Calculated properties

| compound | case | theory | remark | result |
|---|---|---|---|---|
| unsupported 8-cation-layer Hf₀.₅Zr₀.₅O₂ (112) slab cleaved from the tetragonal P42/nmc phase | hkl for a 3.6 × 3.6 × 5.2 Å cell, Hf/Zr planes alternating, 1 × (O → NH) per face per 37 Å² | HSE06 on r2SCAN+rVV10 geometries | not checked against measurements; it may have no barrier to the lower form; rough, as the bare film leaves this phase; only metastable | reaction energy relative to the bare film per O replaced by NH, with NH₃ consumed and H₂O released (negative if favorable) 1.351 eV |
| unsupported (011) nanosheet comprising 8 cationic layers of orthorhombic Pca21-HfO₂ | polar axis: c, adsorbed NH₃: 3 per face, cell area: 37 Å² | LDA on r2SCAN+rVV10 geometries | not checked against measurements; includes the effect of the field from its faces' net charge; rough, as the bare film leaves this phase | binding energy per adsorbed NH₃ relative to the pristine film (negative for favorable binding) -1.103 eV |
| a free-standing (111) film of 5 cation layers cut from cubic P-43m ZrO2 | with 2 × (O replaced by NH) on each face per 45 Å² cell | r2SCAN on r2SCAN+rVV10 geometries | not checked against measurements; the film left that phase as it relaxed, and what it became depends on the search; the bare film was held to its symmetry | reaction energy relative to the bare film per O replaced by NH, with NH₃ consumed and H₂O released (negative if favorable) 0.982 eV |